Calculated properties

rev-vdW-DF2 predicts that a bilayer of WSiGeN4 (N-Si-N-W-N-Ge-N from the bottom) on WSi2N4 in AbBcBbA BcCaCcB stacking (site order bottom to top, uppercase = anion, coherently strained layers) (remark: not checked against measurements) has an interlayer spacing between the facing atomic planes of 2.998 Å, an electrostatic potential step (vacuum above minus below) of -392.9 mV, an interlayer shear mode of rigid layers of 14.7 cm-1 and an interlayer breathing mode of rigid layers of 26.3 cm-1.
LDA gives a bilayer of SnSSe (Se-Sn-S from the bottom) on HfSe2 in AbC AcB stacking (sites lettered from the bottom, anions in capitals, strained to a common lattice) (remark: not checked against measurements) an interlayer spacing between the facing atomic planes of 2.875 Å, an electrostatic potential step (vacuum above minus below) of -222.0 mV, an interlayer shear mode of rigid layers of 17.2 cm-1 and an interlayer breathing mode of rigid layers of 32.2 cm-1.
optB86b-vdW gives a bilayer of MoSiGeN4 (N-Si-N-Mo-N-Ge-N from the bottom) on MoSiGeN4 (N-Ge-N-Mo-N-Si-N from the bottom) in AbBcBbA BcCaCcB stacking (site letters run upward through the stack, cations lowercase and anions uppercase) (remark: not checked against measurements) an interlayer spacing between the facing atomic planes of 2.980 Å, an electrostatic potential step (vacuum above minus below) of 167.0 mV, an interlayer shear mode of rigid layers of 17.1 cm-1, an interlayer breathing mode of rigid layers of 30.0 cm-1 and a mean electrostatic potential at the upper layer's atoms minus the lower's of 163.2 mV.
r2SCAN+rVV10 predicts that monolayer ZrSSe on monolayer ZrS<sub>2</sub>, S-Zr-Se from the bottom, in AbC AbC stacking (site order bottom to top, uppercase = anion, coherently strained layers) (remark: not checked against measurements) has an interlayer spacing between the facing atomic planes of 3.005 Å, an electrostatic potential step (vacuum above minus below) of -48.0 mV, an interlayer shear mode of rigid layers of 18.8 cm-1, an interlayer breathing mode of rigid layers of 37.6 cm-1 and an electron transfer from the lower layer to the upper of -0.23 ×10¹² cm⁻².